Simulation summary

HSE run on Na2FeIO6 (P21/c) finished: net magnetic moment = 0.00 μB per atom
r²SCAN run on CaMnGe (P-62m) (remark: the magnetic order is undecided) finished: net magnetic moment = 0.00 μB per atom
r2SCANh run on KNaPtH4 (Pmmm) finished: net magnetic moment = 0.00 μB per atom
r²SCAN run on CsAgF5 (P4/nmm) finished: net magnetic moment = 0.00 μB per atom
r²SCAN run on Cs4Au2SbP (Amm2) finished: net magnetic moment = 0.00 μB per atom
r2SCAN+rVV10 run on Ag2UCl6 (P-3) (remark: the magnetic order is undecided) finished: net magnetic moment = 0.22 μB per atom
GGA-PBE run on NaCl (F-43m) finished: net magnetic moment = 0.00 μB per atom
r²SCAN run on Ti4NbS5 (P-6m2) finished: net magnetic moment = 0.00 μB per atom
r²SCAN run on Ti2NiBeP2 (Pmn21) finished: net magnetic moment = 0.00 μB per atom
r2SCAN+U run on Li2V3WO8 (C2/m) (remark: the magnetic order is undecided) finished: net magnetic moment = 0.36 μB per atom
r²SCAN run on Ti2HgCBi2 (P63/mmc) finished: net magnetic moment = 0.00 μB per atom
r²SCAN run on CuCrS2 (R-3m) finished: net magnetic moment = 0.00 μB per atom